Calculated properties

Calculations on Al$_3$B$_2$P$_4$As [No. 8] with PET-MAD-S 1.6 (machine-learned potential) yield a mean atomic volume of 17 Å³/atom. With r2SCAN meta-GGA, we obtain for aluminum incorporated on the indium sublattice (site 1 of 5) in GaIn$_5$P$_5$As [No. 8] (substituted fraction x = 1/15) a cell parameter a of 15.33 Å, a lattice constant b of 4.112 Å, a unit-cell edge length c of 9.838 Å, a mean distance between the dopant and its 4 nearest neighbours of 2.393 Å and a relative variation of the volume per atom of -1.317 %. With r2SCAN meta-GGA, we obtain for a freestanding sheet of PtSn$_2$Hf$_2$Se$_{10}$ a cell parameter a of 3.786 Å, a lattice constant b of 32.42 Å and a thickness between the outermost atoms of 3.242 Å. With HSE06 hybrid DFT, we obtain for Ni$_3$B(100) [No. 63] (4.1 Å slab) (remark: doubtful: it includes the strain energy of another functional's geometry) a surface energy σ of 2.6 J/m². Calculations on InGa4PSb4 [R3m] with r2SCAN meta-GGA yield a mean atomic volume of 28 Å³/atom. With r2SCAN meta-GGA, we obtain for CaSr$_4$Ba(110) [No. 123] (6.7 Å slab) (remark: doubtful: the cells may differ in a second way, such as a distortion that only some of them made, so their differences needn't come from the stated change) a work function φ of 2.5 eV. With PET-OMAD-S (machine-learned potential), we obtain for SnZnAsSb [No. 9] a mean atomic volume of 28 Å³/atom. Calculations on titanium incorporated on the tantalum sublattice in CuNiRuTa [No. 47] (substituted fraction x = 1/8) with r2SCAN meta-GGA yield a DOS within ~0.4 eV of E$_F$ of 0.290 states/eV per atom. Calculations on phosphorus incorporated on the arsenic sublattice (site 1 of 3) in SbAs$_3$Te$_6$ [No. 11] (substituted fraction x = 1/12) with HSE06+D3(BJ) (remark: doubtful: it includes the strain energy of another functional's geometry) yield a substitution energy of 0.4 eV. Calculations on CrCoAs$_2$(100) [No. 31] (10.4 Å slab) with HSE06 hybrid DFT yield a calculated band-gap energy of 0.0 eV. With r2SCAN meta-GGA, we obtain for hafnium incorporated on the yttrium sublattice in Sc$_2$Y [No. 164] (substituted fraction x = 1/9) a DOS within ~0.4 eV of E$_F$ of 1.638 states/eV per atom. With vdW-DF-cx, we obtain for lead incorporated on the indium sublattice (10-fold site) in In$_5$Rh [No. 140] (substituted fraction x = 1/20) (remark: doubtful: it includes the strain energy of another functional's geometry) a substitution energy of 0.5 eV. Calculations on a neutral germanium vacancy in TiLaGe$_3$ [No. 194] (30 atoms/cell) with r2SCAN meta-GGA yield an average outward displacement of the defect's nearest neighbors of 0.035 Å and a max. displacement of host atoms of 0.097 Å. Calculations on TiLu$_2$MgO$_6$(010) [No. 14] (8.3 Å slab) with SOGGA (remark: doubtful: it includes the strain energy of another functional's geometry) yield a surface energy σ of 1.4 J/m². Calculations on PtMnSe$_2$S$_2$ [No. 10] with r2SCAN+rVV10 (remark: not the ground state) yield a density of 6.458 g/cm³, an average distance from each atom to its closest neighbor of 2.404 Å, a cell parameter a of 5.607 Å, a lattice constant b of 3.553 Å, a unit-cell edge length c of 6.093 Å and a lattice parameter β (conventional cell) of 90.80 °. Calculations on IrSc$_3$O$_6$ [No. 148] with SOGGA yield a calculated widest band gap in the vicinity of the Fermi level of 1.983 eV and a calculated E$_{LUMO}$ − E$_{HOMO}$ of 1.983 eV. With DFT (PBEsol), we obtain for beryllium incorporated on the lithium sublattice in LiNbO3-type TaLiO$_3$ (substituted fraction x = 1/8) (remark: doubtful) a total spin moment per cell of 0.243 Bohr magnetons and a maximum atom-resolved spin moment of 0.064 Bohr magnetons. With DFT (PBEsol), we obtain for Sn$_2$PbSSe$_2$ [No. 69] a modulus of rigidity (Hill average) of 30.91 GPa, a polycrystalline Young's modulus (Hill) of 78.37 GPa, a Poisson's ratio (Voigt–Reuss–Hill average) of 0.268, a longitudinal acoustic velocity (polycrystalline average) of 3.809 km s⁻¹, a transverse acoustic velocity v$_T$ in polycrystalline form of 2.146 km s⁻¹ and a θ$_D$^el of 239.4 K. With r2SCAN meta-GGA, we obtain for a (110)-oriented film of Al$_5$CuPtCo (around 8 angstroms thick, outermost aluminum swapped out for indium) a calculated band-gap energy of 0.0 eV. Calculations on a neutral sodium vacancy in Ti$_2$NaO$_4$ [No. 227] (28 atoms/cell) with r2SCAN meta-GGA yield an average outward displacement of the defect's nearest neighbors of -0.009 Å and a max. displacement of host atoms of 0.057 Å. With PET-OMAD-S (machine-learned potential), we obtain for Ag2CdGeS4 [Pmn21] a mean atomic volume of 22 Å³/atom. Calculations on TaTi [No. 129] with SG4 yield a DOS within ~0.2 eV of E$_F$ of 1.808 states/eV per atom and a Fermi velocity averaged over the Fermi surface of 3.348 10⁵ m/s. With DFT (PBEsol), we obtain for CrLiCs$_2$Br$_6$(11-20) [No. 164] (11.2 Å slab) a maximum atom-resolved spin moment of 2.744 Bohr magnetons. Calculations on Ge$_5$S$_2$Se$_2$Te [No. 8] with BLYP yield a calculated widest band gap in the vicinity of the Fermi level of 0.231 eV and a calculated E$_{LUMO}$ − E$_{HOMO}$ of 0.231 eV. Calculations on a neutral native strontium interstitial in GaRuSr$_4$O$_8$ [No. 65] (28 atoms/cell) with HSE06 hybrid DFT (remark: not the ground state) yield a calculated E$_{LUMO}$ − E$_{HOMO}$ of 1.808 eV, a total spin moment per cell of 4 Bohr magnetons and a maximum atom-resolved spin moment of 1.260 Bohr magnetons. With r2SCAN meta-GGA, we obtain for Pt2Pd7 [P-62m] a cell parameter a of 7.651 Å and a unit-cell edge length c of 2.695 Å. With DFT (PBEsol), we obtain for MnV$_{10}$ [No. 12] a DOS within ~0.4 eV of E$_F$ of 1.391 states/eV per atom. With HSE06 hybrid DFT, we obtain for a neutral tin-on-silver antisite defect (site 1 of 7) in Sn$_3$Ag$_{12}$Au [No. 38] (32-atom simulation cell, with respect to the elemental phases) (remark: doubtful: it includes the strain energy of another functional's geometry) a defect formation enthalpy ΔH$_f$ of 0.4 eV. With DFT-LDA, we obtain for Ti$_2$Zr$_3$N$_5$(010) [No. 71] (8.9 Å slab) a DOS within ~0.2 eV of E$_F$ of 0.486 states/eV per atom. With DFT (PBEsol), we obtain for a neutral La vacancy (14-fold site) in La5SnGe2 [Fmmm] (32-atom cell) a DOS within ~0.4 eV of E$_F$ of 1.032 states/eV per atom. With r2SCAN+rVV10, we obtain for a freestanding sheet of CoO$_8$Cl$_2$ [No. 148] (layer number N = 1) an average distance from each atom to its closest neighbor of 1.499 Å, a thickness between the outermost atoms of 6.302 Å and a cell parameter a of 4.748 Å. Calculations on a neutral tantalum-on-silicon antisite defect in Nb$_2$TaSiC$_4$ [No. 156] (32 atoms/cell) with LAK yield a DOS within ~0.4 eV of E$_F$ of 0.356 states/eV per atom.